We ran RPBE on rescaled r²SCAN geometries on a free-standing 1.14 nm thick (110) film of WSi2 (space group I4/mmm) (5 atomic layers, with 5.6 N atoms/nm² adsorbed in an ordered layer on the top face) (remark: this method missed its lab check on elements' work functions) and found that its electron work function W, mean of the top and bottom sides is 4.72 eV.

We ran LAK on r²SCAN geometries on an In atom (bonded to 5 O at 2.06 to 2.31 Å) (the lower in coupling of 2 such) in amorphous indium gallium zinc oxide with an atomic ratio of In:Ga:Zn = 4:1:1 (defect-free, quenched sample 5) (remark: such values missed their lab check, which had only other elements; a learned potential made the glass) and found that its ¹¹⁵In NQCC (C_Q) is -225 MHz.

We ran PBEsol on r²SCAN+rVV10 geometries on a Pca2_1 HfO₂ (011) slab in vacuum (8 cation layers) (polar axis c, with 2 H2O taken up on each face per 37 Å² cell) (remark: the same calculation in r2SCAN+rVV10 missed its lab check; includes the effect of the field from its faces' net charge; the bare film is only metastable) and found that its integral adsorption energy per H₂O, starting from the uncovered film (negative for exothermic uptake) is -1.651 eV.

We ran detailed balance with unit sticking on r²SCAN+rVV10//rev-vdW-DF2 on adsorbed HCN on Al-terminated NiAl(100) (remark: the same calculation in rev-vdW-DF2 missed its lab check on binding energies) and found that its common logarithm of the desorption rate coefficient k_des in s⁻¹ at 200 °C is -9.7, its common logarithm of the desorption rate coefficient k_des in s⁻¹ at 300 °C is -5.0 and its common logarithm of the desorption rate coefficient k_des in s⁻¹ at 400 °C is -1.7.

When a 3-atom Nb cluster on monolayer WSe2 (lowest form found, unreacted with the surface) is calculated with DFT (PBEsol) (remark: the same calculation in r2SCAN+rVV10 missed its lab check; the intact adatom is only metastable; a cluster changed between flat and heaped in this method), the Eb = [n E_adatom/slab − E_cluster/slab − (n − 1) E_slab]/n is 2.18 eV and the energy to remove one atom from the cluster as an isolated adatom is 3.89 eV.

When interstitial O paired with Ru substituting for Rh in Rh (space group Fm3̄m, cubic) (108-site supercell, 1.91 Å apart, sharing no host neighbours, O beside 3 Rh) is calculated with r2SCAN meta-GGA (remark: not checked against measurements), the binding energy Eb (positive values indicate an attractive interaction) is 0.140 eV.

We ran r²SCAN + transition-state theory with a kT/h prefactor on a C dangling bond back-bonded to three Si atoms near the interface of SiO₂ on the polar (0001) and (000-1) faces of 4H-SiC (0.8 Å into the 4H-SiC from interface 2, the C face, (000-1), of 4H-SiC against SiO2, total charge 0, reaction: C-H + HCl → C-Cl + H2) (remark: one path at one site in one model; an end point may not be fully relaxed; the products have a lower arrangement; not checked against measurements) and found that its log10 kr (s⁻¹, ZPE-corrected, T = 125 °C) is -2.4 and its log10 kr (s⁻¹, ZPE-corrected, T = 400 °C) is 4.1.

We ran r²SCAN+rVV10 on a gain peak (mostly the N-H stretch of weakly hydrogen-bonded NH bonded to two Si; the highest in wavenumber of 3 such) in the infrared difference spectrum (after less before, reacting groups only, field normal to the surface, 20 cm-1 line width) of the step N-H* + HfCl4 → N-HfCl3* + HCl on β-Si3N4(10-10) with 4.5 NH2 and 4.5 NH per nm² (1.3 nm² cell) (remark: not checked against measurements; the product may have lower forms) and found that its gain in integrated IR intensity per cell, taken as that of one line of matching height is 49 km/mol.